Simulation summary

## (100) Cs2PdH4 surface in P42/mnm, 9.2 Å slab
DFT-r2SCAN results
surface energy: 0.19 J/m2

## (100) H2MnOCl2 surface in Pnma, 4.4 Å slab
DFT-PBEsol results
surface energy: 0.20 J/m2

## (100) Sc4SiTe3 surface in I4/mmm, 14.2 Å slab
GAM results
remark: doubtful: it includes the strain energy of another functional's geometry
surface energy: 0.23 J/m2

## (11-20) Ti2SnN surface in P63/mmc, 6.3 Å slab
r2SCAN+SOC results
remark: doubtful: it includes the strain energy of another functional's geometry
surface energy: 1.59 J/m2

## (101) Sc5IrZn4 surface in P4/mmm, 12.8 Å slab
DFT-r2SCAN results
surface energy: 1.66 J/m2

## (010) BiAlTe3 surface in P21/m, 12.4 Å slab
DFT-HSE06 results
surface energy: 0.15 J/m2

## La7Bi3N2 in Cmmm, (100) surface, 7.7 Å film
DFT-r2SCAN results
surface energy: 0.70 J/m2

## (100) NpCuPO surface in P4/nmm, 3.7 Å slab
DFT-r2SCAN results
surface energy: 1.03 J/m2

## Sc2InS in R3m, (11-20) surface, 7.0 Å film
DFT-r2SCAN results
surface energy: 1.11 J/m2

## (11-20) RuPt surface in P-6m2, 5.5 Å slab
rMS-RPBEl results
surface energy: 2.55 J/m2

## (11-20) CaVGe3 surface in P63/mmc, 12.3 Å slab
HISS results
remark: doubtful: it includes the strain energy of another functional's geometry
surface energy: 1.35 J/m2

## (100) SrRhSn surface in P4/nmm, 6.7 Å slab
DFT-HSE06 results
remark: doubtful: it includes the strain energy of another functional's geometry
surface energy: 0.71 J/m2